Simulation summary

InGaZnO4 in the amorphous phase, O atom (bonded to 3 In and 1 Zn; 3.31 Å from the defect) at interstitial H (charge +1; as a hydroxyl; nearest metals In at 2.4 Å, In at 2.7 Å, Zn at 2.8 Å, Ga at 2.8 Å and In at 2.9 Å) | HSE06 on r2SCAN geometries (remark: such values missed their lab check; a learned potential made the glass) | quadrupole coupling C_Q of ¹⁷O -3.45 MHz
a-InGaZnO (In:Ga:Zn = 5:1:3), O atom (bonded to 3 In and 1 Zn; 2.46 Å from the defect) at interstitial H (charge -1; as H on metal; nearest metals In at 1.9 Å, In at 2.1 Å, Ga at 2.2 Å, Zn at 3.0 Å and Zn at 3.1 Å) | r²SCAN (remark: such values missed their lab check; a learned potential made the glass; usually not the lowest form at this charge) | quadrupole coupling C_Q of ¹⁷O 3.26 MHz | field-gradient asymmetry η 0.38
a-InGaZnO (In:Ga:Zn = 1:1:4), O atom (of a hydroxyl; neighbours Zn at 1.98 Å (which has 4 O), In at 2.06 Å (5 O); H at 0.985 Å; 0.99 Å from the defect) at interstitial H (charge +1; as a hydroxyl; nearest metals Zn at 2.3 Å, Ga at 2.5 Å, Zn at 2.5 Å, In at 2.6 Å and Zn at 2.9 Å) | LAK on r2SCAN geometries (remark: such values missed their lab check; a learned potential made the glass; includes a lasting rearrangement of the glass; the sign means little, as η is near 1) | quadrupole coupling C_Q of ¹⁷O -5.14 MHz | field-gradient asymmetry η 0.77
amorphous In-Ga-Zn oxide (In:Ga:Zn = 3:2:1), O atom (bonded to 3 In and 1 Ga at 1.94 to 2.24 Å), defect-free, quenched sample 2 | r²SCAN (remark: such values missed their lab check; a learned potential made the glass) | quadrupole coupling C_Q of ¹⁷O 2.27 MHz | field-gradient asymmetry η 0.67
a-InGaZnO (In:Ga:Zn = 4:1:1), O atom (bonded to 2 In, 1 Ga and 1 Zn at 1.83 to 2.27 Å), quenched structure 1, no defects | r²SCAN (remark: such values missed their lab check; a learned potential made the glass; the sign means little, as η is near 1) | quadrupole coupling C_Q of ¹⁷O -2.87 MHz | field-gradient asymmetry η 0.95
a-InGaZnO (In:Ga:Zn = 3:1:2), O atom (bonded to 2 In and 1 Zn at 1.94 to 2.13 Å), quenched structure 7, no defects | LAK on r2SCAN geometries (remark: such values missed their lab check; a learned potential made the glass) | quadrupole coupling C_Q of ¹⁷O -2.11 MHz
Ga2O3 in the amorphous phase, O atom (bonded to 3 Ga at 1.85 to 1.96 Å), quenched structure 1, no defects | HSE06 on r2SCAN geometries (remark: such values missed their lab check; a learned potential made the glass) | quadrupole coupling C_Q of ¹⁷O 6.10 MHz
a-InGaZnO (In:Ga:Zn = 4:2:3), O atom (bonded to 2 In and 2 Zn; 3.34 Å from the defect) at an O vacancy holding one H (charge -1; as H on metal; the missing O was bonded to 2 In and 2 Ga; nearest metals In at 1.5 Å, Zn at 1.7 Å, In at 2.3 Å, Ga at 2.8 Å and Ga at 3.7 Å) | HSE06 on r2SCAN geometries (remark: such values missed their lab check; a learned potential made the glass; metals trap two of the electrons, and in HSE06 such forms are almost never as stable as charge +1) | quadrupole coupling C_Q of ¹⁷O -1.77 MHz